compound & space group & system & method & remark & result \\
\hline
Hg7Cd8RuTe8S8 & P1 & - & r2SCAN+rVV10 & - & B$_{0}$ 48 GPa \\
CuInS$_{4}$Zn$_{2}$ & I$\bar{4}$, no. 82 & - & DD-r2SCANH with spin-orbit coupling & - & DD-r²SCANH E$_{g}$(min. direct) − E$_{g}$(fundamental) 0.00 eV \\
MgNZr$_{2}$ & R$\bar{3}$m, no. 166 & B interstitial (B$_{\mathrm{i}}$) & r2SCAN meta-GGA & with one N atom pushed out of its site, with the framework broken & E$_{bind}$ (single B interstitial) 0.32 eV \\
B$_{4}$Zr$_{3}$ & Immm, no. 71 & (001)-oriented surface & r2SCAN meta-GGA & - & surface energy γ 1.6 J m⁻² \\
Cu7Zn4Si & P-1 & - & r2SCAN meta-GGA & - & rigidity modulus 42 GPa; modulus of elasticity 116 GPa \\
NiFeV4O12 & C2 & - & r2SCAN meta-GGA & - & rigidity modulus 34 GPa; modulus of elasticity 89 GPa \\
BiInTe & Pnma & (001) surface & r2SCAN meta-GGA & - & surface energy γ 0.3 J m⁻² \\
Ga$_{2}$SiTe & I$\bar{4}$2d, no. 122 & - & G₀W₀@r2SCAN (with r2SCAN's spin-orbit coupling added) & - & calculated lowest direct energy gap at the G0W0 level including spin–orbit interaction 1.57 eV; calculated G₀W₀+SOC gap difference E$_{g}$(direct) − E$_{g}$(fundamental) 0.12 eV \\